Within PBEsol ΔSCF on r2SCAN+rVV10 geometries, a Ge atom (in GeH3; bonded to 3 H, and to O of the surface) of reacted GeH4 (split into GeH3 (on O) and H (on Zn)) on bare wurtzite ZnO(101̄0) surface (coverage 0.75 per nm²) (remark: not checked against measurements; a 3p hole stands in for the 3d one; other products may be lower) is found to have a core-level Ge 3d5/2 binding-energy shift (relative to Ge bonded to 4 H in gaseous GeH4) of -0.46 eV.